At the B2GP-PLYP-D3(BJ)//ωB97X-D3(BJ) level, the gas-phase dissociative electron attachment e⁻ + VH(NHMe)3 → V(NHMe)3 + H⁻ (remark: not checked against measurements) shows a 0 K thermochemical threshold energy of 2.07 eV.
At the ωB97M-V/SMD//B3LYP-D4 level, the hydrolysis of the Si–O bond of Si(CH3)2(OH)-OH (a low-k organosilicate cluster model) in aqueous solution (3 further explicit waters, in pure water, associative path) (remark: this method missed its lab check) shows a gas-phase ΔE_el part of the activation Gibbs energy at 25 °C of 56.1 kJ mol⁻¹, a continuum solvation contribution to ΔG‡ at 25 °C of 18.5 kJ mol⁻¹, a ZPE correction to the activation free energy at 25 °C of 13.3 kJ mol⁻¹, a thermal enthalpy contribution to the Gibbs free energy of activation at 25 °C of -5.5 kJ mol⁻¹ and a −TΔ‡S (25 °C) of 54.4 kJ mol⁻¹.